Calculations on Nb (110) bonded to ZrO2 (210) (polar orthorhombic hafnia type) with r2SCAN+rVV10 yield a spacing of 1.40 Å. Calculations on Pd (111) bonded to Al2O3 (01−12) (corundum type) with r2SCAN+rVV10 yield a spacing of 2.07 Å. With r2SCAN+rVV10, we obtain for Ni (001) bonded to thortveitite-type Y2Si2O7 (110) a spacing of 1.93 Å. Calculations on Au(001) on CuAlO2(01−12) (delafossite structure) with r2SCAN+rVV10 yield a spacing of 2.25 Å. With r2SCAN+rVV10, we obtain for Zn (0001) bonded to Al2O3 (0001) (corundum type) a spacing of 2.28 Å. With r2SCAN+rVV10, we obtain for V (110) bonded to ZrO2 (100) (polar orthorhombic hafnia type) a spacing of 1.29 Å. Calculations on Ir (001) bonded to ZrO2-terminated cubic perovskite-type BaZrO3 (001) with r2SCAN+rVV10 yield a spacing of 2.15 Å. Calculations on Cu (111) bonded to La-terminated X1 oxyorthosilicate-type La2SiO5 (010) with r2SCAN+rVV10 yield a spacing of 1.91 Å. With r2SCAN+rVV10, we obtain for Ir (111) bonded to wolframite-type MgWO4 (010) a spacing of 2.23 Å. With r2SCAN+rVV10, we obtain for Al(111) on Al2O3(01−12) (corundum structure) a spacing of 2.00 Å. Calculations on Ni (001) bonded to ZrO2 (−111) (baddeleyite type) with r2SCAN+rVV10 yield a spacing of 1.48 Å.